Simulation summary

acid hydrolysis of the In–O bond in the In2O3 cluster model In(OH)F(H2O)-OIn(OH)2(H2O) by aqueous H3O⁺, 3 further explicit waters, etchant at 1 mol/L, hydrolysis by LC-ωPBE-D3(BJ)/SMD//B3LYP-D4 (remark: this method missed its lab check; the metal has fewer neighbors than in many solids, so may react far more easily than its film; the metal may hold too few waters; ωB97M-V's barriers on metals are below measured ones; forms with a further bridge, which can be much lower, were left out) → Δ‡G at 25 °C (greatest increase from the reactants or any preceding local minimum) 54.0 kJ mol⁻¹, common logarithm of the transition-state theory (TST) rate per bond per second in 1 molar etchant at 25 °C 3.3
the aqueous oxidation of the Si-C bond of Si(OH)3-CH2SiH3 (a cluster model of SiC or SiCO) by peracetic acid, 3 further explicit waters, etchant at 1 mol/L, an alternative to the lowest path found, multistep oxidation by PBE0-D3(BJ)/SMD//B3LYP-D4 (remark: this method missed its lab check) → Δ‡G at 25 °C (greatest increase from the reactants or any preceding local minimum) 136.3 kJ mol⁻¹
the aqueous oxidation of the Si-Si bond of Si(SiH3)2(OH)-SiH3 (a cluster model of silicon) by H2O2, no further explicit waters, etchant at 1 mol/L, one-step oxidation by PBE0-D3(BJ)/SMD//B3LYP-D4 (remark: this method missed its lab check; a closed shell was kept, though an open one is lower) → Δ‡G at 25 °C (greatest increase from the reactants or any preceding local minimum) 127.1 kJ mol⁻¹, common logarithm of the transition-state theory (TST) rate per bond per second in 1 molar etchant at 25 °C -9.5
oxidative attack of aqueous H2O2 on the Si–Ge bond of the Si(OSiH3)3-GeH3 cluster used to model SiGe below its native oxide, 3 further explicit waters, etchant at 1 mol/L, a second alternative to the lowest path found, one-step oxidation by r2SCAN-D4/SMD//B3LYP-D4 (remark: this method missed its lab check; ωB97M-V's barriers for Ge and SiGe are far above those from measured etch rates) → Δ‡G at 25 °C (greatest increase from the reactants or any preceding local minimum) 57.4 kJ mol⁻¹
reaction of HF with Si(NH2)3–NHSi(CH3)3 (model compound for SiCN) that cleaves the Si–N linkage in aqueous solution, 3 further explicit waters, etchant at 1 mol/L, associative path by ωB97M-V/C-PCM//B3LYP-D4 (remark: this method missed its lab check; probably overstates the barrier, as another protonated group would leave first; ωB97M-V's Si-N barriers are far below those from measured etch rates) → Δ‡G at 25 °C (greatest increase from the reactants or any preceding local minimum) 51.9 kJ mol⁻¹, common logarithm of the transition-state theory (TST) rate per bond per second in 1 molar etchant at 25 °C 3.7
the aqueous cleavage of the Si-O bond of Si(OH)3-OSn(OH)3 (a cluster model of a silicate of Sn) by H3PO4, 3 further explicit waters, etchant at 1 mol/L, associative path by r2SCAN-D4/SMD//B3LYP-D4 (remark: this method missed its lab check; the metal has fewer neighbors than in many solids, so may react far more easily than its film; the metal may hold too few waters; forms with a further bridge, which can be much lower, were left out) → Δ‡G at 25 °C (greatest increase from the reactants or any preceding local minimum) 54.4 kJ mol⁻¹, common logarithm of the transition-state theory (TST) rate per bond per second in 1 molar etchant at 25 °C 3.3
the aqueous cleavage of the Si-C bond of SiF-CH2 at a corner of the cage Si4(CH2)6, whose other corners bear H (a cluster model of SiC) by acid hydrolysis with H3O⁺, 3 further explicit waters, etchant at 1 mol/L, direct path with no adduct by PBE0-D3(BJ)/SMD//B3LYP-D4 (remark: this method missed its lab check; probably too high, as the hydronium must stay beside the bond) → Δ‡G at 25 °C (greatest increase from the reactants or any preceding local minimum) 187.9 kJ mol⁻¹, common logarithm of the transition-state theory (TST) rate per bond per second in 1 molar etchant at 25 °C -20.1
rupture of the Ge–F bond on acid (H3O⁺) hydrolysis of Ge(OH)3-F in water, 3 further explicit waters, etchant at 1 mol/L, an alternative to the lowest path found, associative path by ωB97M-V/C-PCM//B3LYP-D4 (remark: this method missed its lab check; probably too high, as the hydronium must stay beside the bond) → Δ‡G at 25 °C (greatest increase from the reactants or any preceding local minimum) 85.1 kJ mol⁻¹
reaction of H3PO4 with Si(NH2)3–N(CH3)2 (model compound for SiCN) that cleaves the Si–N linkage in aqueous solution, 3 further explicit waters, etchant at 1 mol/L, an alternative to the lowest path found, associative path by ωB97M-V/SMD//B3LYP-D4 (remark: this method missed its lab check; ωB97M-V's Si-N barriers are far below those from measured etch rates) → Δ‡G at 25 °C (greatest increase from the reactants or any preceding local minimum) 49.4 kJ mol⁻¹
water-induced Ge–H bond scission in the Ge(GeH3)3–H cluster model of Ge in aqueous media, 3 further explicit waters, in pure water, direct path with no adduct by ωB97M-V/SMD//B3LYP-D4 (remark: this method missed its lab check; ωB97M-V's barriers for Ge and SiGe are far above those from measured etch rates) → Δ‡G at 25 °C (greatest increase from the reactants or any preceding local minimum) 197.5 kJ mol⁻¹, log10 of the reaction rate per bond in 1/s from the Eyring equation for pure water at 25 °C -21.8
aqueous cleavage of the Si-O bond of SiF3-OAs(OH)2 (a cluster model of arsenic-doped oxide) by F⁻, 3 further explicit waters, etchant at 1 mol/L, associative path by PBE0-D3(BJ)/SMD//B3LYP-D4 (remark: this method missed its lab check) → Δ‡G at 25 °C (greatest increase from the reactants or any preceding local minimum) 36.2 kJ mol⁻¹, common logarithm of the transition-state theory (TST) rate per bond per second in 1 molar etchant at 25 °C 6.5
Si–N bond-breaking reaction between HF and SiF2-NH in the Si3N4 model ring SiF2NH(SiH2NH)2 under aqueous conditions, 3 further explicit waters, etchant at 1 mol/L, associative path by ωB97M-V/SMD//B3LYP-D4 (remark: this method missed its lab check; ωB97M-V's Si-N barriers are far below those from measured etch rates) → Δ‡G at 25 °C (greatest increase from the reactants or any preceding local minimum) 49.2 kJ mol⁻¹, common logarithm of the transition-state theory (TST) rate per bond per second in 1 molar etchant at 25 °C 4.2, per-bond log_10(k_TST/L mol⁻¹ s⁻¹) at 25 °C in the dilute limit 4.2
aqueous cleavage of the Si-O bond of Si(CH2SiH3)(OH)2-OSiH3 (a cluster model of a low-k film or a silane's monolayer) by acid hydrolysis with H3O⁺, 3 further explicit waters, etchant at 1 mol/L, an alternative to the lowest path found, direct path with no adduct by LC-ωPBE-D3(BJ)/SMD//B3LYP-D4 (remark: this method missed its lab check; probably too high, as the hydronium must stay beside the bond) → Δ‡G at 25 °C (greatest increase from the reactants or any preceding local minimum) 97.3 kJ mol⁻¹
the aqueous cleavage of the Si-H bond of Si-H at a corner of a ten-atom cage cut from silicon and capped with H, as on a (111) face (a cluster model of silicon) by F⁻, 3 further explicit waters, etchant at 1 mol/L, an alternative to the lowest path found, associative path by ωB97M-V/C-PCM//B3LYP-D4 (remark: this method missed its lab check) → Δ‡G at 25 °C (greatest increase from the reactants or any preceding local minimum) 153.2 kJ mol⁻¹
the aqueous cleavage of the Si-N bond of Si(OH)3-N(SiH3)2 (a cluster model of silicon nitride) by F⁻, 3 further explicit waters, etchant at 1 mol/L, associative path by DLPNO-CCSD(T)/CBS//B3LYP-D4 plus ωB97M-V/SMD solvation (remark: this method missed its lab check; ωB97M-V's Si-N barriers are far below those from measured etch rates) → Δ‡G at 25 °C (greatest increase from the reactants or any preceding local minimum) 86.2 kJ mol⁻¹, common logarithm of the transition-state theory (TST) rate per bond per second in 1 molar etchant at 25 °C -2.3
aqueous cleavage of the Si-O bond of Si(CH3)3-OSi(OH)3 (a cluster model of a silylated oxide or low-k film) by water (helped by NH4⁺), 3 further explicit waters, etchant at 1 mol/L, direct path with no adduct by r2SCAN-D4/SMD//B3LYP-D4 (remark: this method missed its lab check) → Δ‡G at 25 °C (greatest increase from the reactants or any preceding local minimum) 124.2 kJ mol⁻¹, common logarithm of the transition-state theory (TST) rate per bond per second in 1 molar etchant at 25 °C -9.0
Ge-O bond breaking by H2O in the water-solvated Ge(OH)3-OGeH3 cluster model of GeO2, 3 further explicit waters, in pure water, an alternative to the lowest path found, associative path by r2SCAN-D4/SMD//B3LYP-D4 (remark: this method missed its lab check) → Δ‡G at 25 °C (greatest increase from the reactants or any preceding local minimum) 48.2 kJ mol⁻¹
the aqueous cleavage of the Ge-Ge bond of Ge(GeH3)(SiH3)(OH)-GeH3 (a cluster model of SiGe) by HF2⁻, 3 further explicit waters, etchant at 1 mol/L, an alternative to the lowest path found, direct path with no adduct by r2SCAN-D4/SMD//B3LYP-D4 (remark: this method missed its lab check; rough, as a constrained structure stands in for a saddle; ωB97M-V's barriers for Ge and SiGe are far above those from measured etch rates) → Δ‡G at 25 °C (greatest increase from the reactants or any preceding local minimum) 126.2 kJ mol⁻¹
two-HF pathway for Si–N cleavage of the silicon nitride model cluster Si(NHSiH3)2F-NHSiH3 in water, 3 further explicit waters, etchant at 1 mol/L, its parts already together, associative path by ωB97M-V/C-PCM//B3LYP-D4 (remark: this method missed its lab check; ωB97M-V's Si-N barriers are far below those from measured etch rates) → Δ‡G at 25 °C (greatest increase from the reactants or any preceding local minimum) 50.6 kJ mol⁻¹, log10 k (Eyring, per bond, k in s⁻¹, 25 °C, 1 M preassociated etchant) 3.9
Ge-Si bond breaking by H2O in the water-solvated GeHF2-SiH3 cluster model of SiGe, 3 further explicit waters, in pure water, an alternative to the lowest path found, associative path by r2SCAN-D4/SMD//B3LYP-D4 (remark: this method missed its lab check; rough, as a constrained structure stands in for a saddle; ωB97M-V's barriers for Ge and SiGe are far above those from measured etch rates) → Δ‡G at 25 °C (greatest increase from the reactants or any preceding local minimum) 162.3 kJ mol⁻¹
aqueous cleavage of the Ti-N bond of Ti(OH)3-NHTi(OH)3 (a cluster model of the oxidised surface of a nitride of Ti) by HO2⁻ (keeping its O-O bond), 3 further explicit waters, etchant at 1 mol/L, a path on which the metal first binds the new group by LC-ωPBE-D3(BJ)/SMD//B3LYP-D4 (remark: this method missed its lab check; a lower path may exist; the metal has fewer neighbors than in many solids, so may react far more easily than its film; the metal may hold too few waters; ωB97M-V's barriers on metals are below measured ones; forms with a further bridge, which can be much lower, were left out) → Gibbs free energy barrier at 25 °C (largest rise from the reactants or any preceding minimum, including off-path minima) 42.3 kJ mol⁻¹, common logarithm of the transition-state theory (TST) rate per bond per second in 1 molar etchant at 25 °C 5.4
aqueous cleavage of the Si-H bond of Si(OSiH3)3-H (a cluster model of silicon's native oxide) by water (helped by NH3), 3 further explicit waters, etchant at 1 mol/L, associative path by r2SCAN-D4/SMD//B3LYP-D4 (remark: this method missed its lab check) → Δ‡G at 25 °C (greatest increase from the reactants or any preceding local minimum) 59.1 kJ mol⁻¹, common logarithm of the transition-state theory (TST) rate per bond per second in 1 molar etchant at 25 °C 2.4
H2O2-induced oxidation in water of the In–P linkage in an InCl2(H2O)–PH2 cluster representing InP, 3 further explicit waters, etchant at 1 mol/L, multistep oxidation by r2SCAN-D4/SMD//B3LYP-D4 (remark: this method missed its lab check; the metal has fewer neighbors than in many solids, so may react far more easily than its film; the metal may hold too few waters; ωB97M-V's barriers on metals are below measured ones) → Δ‡G at 25 °C (greatest increase from the reactants or any preceding local minimum) 68.8 kJ mol⁻¹, common logarithm of the transition-state theory (TST) rate per bond per second in 1 molar etchant at 25 °C 0.7
Si–N bond-breaking reaction between HF and Si(NH2)2-NH in the Si3N4 model ring Si(NH2)2NH(SiH2NH)2 under aqueous conditions, 3 further explicit waters, etchant at 1 mol/L, associative path by ωB97M-V/C-PCM//B3LYP-D4 (remark: this method missed its lab check; probably overstates the barrier, as another protonated group would leave first; ωB97M-V's Si-N barriers are far below those from measured etch rates) → Δ‡G at 25 °C (greatest increase from the reactants or any preceding local minimum) 44.1 kJ mol⁻¹, common logarithm of the transition-state theory (TST) rate per bond per second in 1 molar etchant at 25 °C 5.1
aqueous cleavage of the Ge-H bond of GeH(GeH3)2-H (a cluster model of germanium) by HO2⁻ (keeping its O-O bond), 3 further explicit waters, etchant at 1 mol/L, direct path with no adduct by ωB97M-V/SMD//B3LYP-D4 (remark: this method missed its lab check; ωB97M-V's barriers for Ge and SiGe are far above those from measured etch rates) → Δ‡G at 25 °C (greatest increase from the reactants or any preceding local minimum) 132.5 kJ mol⁻¹, common logarithm of the transition-state theory (TST) rate per bond per second in 1 molar etchant at 25 °C -10.4, per-bond log_10(k_TST/L mol⁻¹ s⁻¹) at 25 °C in the dilute limit -10.4
Nb-O bond breaking by H2O in the water-solvated NbO(OH)2-ONbO(OH)2 cluster model of Nb2O5, 3 further explicit waters, in pure water, hydrolysis by r2SCAN-D4/SMD//B3LYP-D4 (remark: this method missed its lab check; the metal has fewer neighbors than in many solids, so may react far more easily than its film; the metal may hold too few waters; ωB97M-V's barriers on metals are below measured ones; forms with a further bridge, which can be much lower, were left out) → Δ‡G at 25 °C (greatest increase from the reactants or any preceding local minimum) 46.5 kJ mol⁻¹, log10 of the reaction rate per bond in 1/s from the Eyring equation for pure water at 25 °C 4.7
Al–N bond rupture by aqueous HF2⁻ attack on the [Al(OH)3–NH2]⁻ cluster used to model AlN in alkali, 3 further explicit waters, etchant at 1 mol/L, a path on which the metal first binds the new group by ωB97M-V/SMD//B3LYP-D4 (remark: this method missed its lab check; continuum solvation is poor at so high a charge; the metal has fewer neighbors than in many solids, so may react far more easily than its film; the metal may hold too few waters; ωB97M-V's barriers on metals are below measured ones) → Δ‡G at 25 °C (greatest increase from the reactants or any preceding local minimum) 12.6 kJ mol⁻¹, common logarithm of the transition-state theory (TST) rate per bond per second in 1 molar etchant at 25 °C 10.6
oxidative attack of H2SO5 on the Si–Si bond of Si(SiH3)(OH)2–SiH3 (a cluster representing silicon) in water, 3 further explicit waters, etchant at 1 mol/L, its parts already together, one-step oxidation by ωB97M-V/SMD//B3LYP-D4 (remark: this method missed its lab check; B3LYP-D4 and ωB97M-V disagree, so the saddle may be misplaced) → Δ‡G at 25 °C (greatest increase from the reactants or any preceding local minimum) 125.7 kJ mol⁻¹, log10 k (Eyring, per bond, k in s⁻¹, 25 °C, 1 M preassociated etchant) -9.2
Si-N bond breaking by H2O in the water-solvated Si(NH2)3-N(CH3)SiH3 cluster model of SiCN, 3 further explicit waters, in pure water, associative path by LC-ωPBE-D3(BJ)/SMD//B3LYP-D4 (remark: this method missed its lab check; probably overstates the barrier, as another protonated group would leave first; ωB97M-V's Si-N barriers are far below those from measured etch rates) → Gibbs free energy barrier at 25 °C (largest rise from the reactants or any preceding minimum, including off-path minima) 97.1 kJ mol⁻¹, log10 of the reaction rate per bond in 1/s from the Eyring equation for pure water at 25 °C -4.2
Ge(GeH3)3-GeH3 + CH3COOOH reaction (aqueous Ge-Ge oxidation, cluster model of Ge), 3 further explicit waters, etchant at 1 mol/L, one-step oxidation by LC-ωPBE-D3(BJ)/SMD//B3LYP-D4 (remark: this method missed its lab check; B3LYP-D4 and ωB97M-V disagree, so the saddle may be misplaced; ωB97M-V's barriers for Ge and SiGe are far above those from measured etch rates) → Δ‡G at 25 °C (greatest increase from the reactants or any preceding local minimum) 176.0 kJ mol⁻¹, common logarithm of the transition-state theory (TST) rate per bond per second in 1 molar etchant at 25 °C -18.0
reaction of H3PO4 with Si(GeH3)(OH)2–GeH3 (model compound for SiGe) that cleaves the Si–Ge linkage in aqueous solution, 3 further explicit waters, etchant at 1 mol/L, associative path by PBE0-D3(BJ)/SMD//B3LYP-D4 (remark: this method missed its lab check; ωB97M-V's barriers for Ge and SiGe are far above those from measured etch rates) → Δ‡G at 25 °C (greatest increase from the reactants or any preceding local minimum) 74.7 kJ mol⁻¹, common logarithm of the transition-state theory (TST) rate per bond per second in 1 molar etchant at 25 °C -0.3
Ge–O bond cleavage in GeF3-OSiH3 (a cluster model of SiGe oxide) by H3PO4 in aqueous solution, 3 further explicit waters, etchant at 1 mol/L, associative path by r2SCAN-D4/SMD//B3LYP-D4 (remark: this method missed its lab check) → Δ‡G at 25 °C (greatest increase from the reactants or any preceding local minimum) 52.9 kJ mol⁻¹, common logarithm of the transition-state theory (TST) rate per bond per second in 1 molar etchant at 25 °C 3.5